{"compound": "interstitial O near the interface of orthorhombic Hf0.5Zr0.5O2(100) on amorphous SiO2", "system": "1.6 Å into the orthorhombic Hf0.5Zr0.5O2 from interface 2, bonded to 2 Hf + 1 O + 1 Zr at charge +2, bonded to 1 Hf + 2 Zr at charge -2", "method": "HSE", "remark": "one site in one model; a metastable level; includes a wider rearrangement of the stack; the defect moves or rebonds away from this site; this method missed its lab check", "(-1/-2) charge transition level above the a-SiO2 VBM [eV]": 1.85, "(-1/-2) charge transition level below the CBM of amorphous SiO2 [eV]": 5.62}
{"compound": "interstitially incorporated O close to where the SiO2 film meets the 4H-SiC(11-20) substrate", "system": "0.4 Å into amorphous SiO2 from interface 2, bonded to 1 C + 2 Si at charge 0 and to 2 Si at charge -2", "method": "HSE", "remark": "one site in one model; its rebonding leaves an atom further out short of a bond; its depth differs with its charge; this method missed its lab check", "(-1/-2) charge transition level above the a-SiO2 VBM [eV]": 4.06, "(-1/-2) charge transition level below the CBM of amorphous SiO2 [eV]": 3.42}
{"compound": "oxygen interstitial near the heterointerface of an amorphous Al2O3 film on amorphous SiO2", "system": "5.6 Å into amorphous SiO2 from interface 1, bonded to 1 O + 1 Si at charge +1 and to 2 Si at charge -2", "method": "HSE", "remark": "one site in one model; a metastable level; not converged with the cell's size; this method missed its lab check", "(-1/-2) charge transition level above the a-SiO2 VBM [eV]": 3.52, "(-1/-2) charge transition level below the CBM of amorphous SiO2 [eV]": 3.95}
{"compound": "Ge vacancy near the SiO2/Ge(001) interface", "system": "2.0 Å into Ge from interface 1, 4-fold Ge-coordinated site", "method": "HSE", "remark": "one site in one model; one charge is only metastable; not converged with the cell's size; this method missed its lab check", "(-3/-4) charge transition level above the a-SiO2 VBM [eV]": 4.55, "(-3/-4) charge transition level below the CBM of amorphous SiO2 [eV]": 2.92}